Computed values

Task: estimate the AM05 result for YNiIn2 [Cmcm, orthorhombic].
Answer: density of electronic states g(E) within roughly 0.4 eV on either side of the Fermi level 0.475 states/eV per atom

Task: estimate the TM result for dhcp Cu.
Answer: density of electronic states g(E) within roughly 0.2 eV on either side of the Fermi level 0.312 states/eV per atom and total energy with respect to the face-centered cubic phase 2.58 meV per atom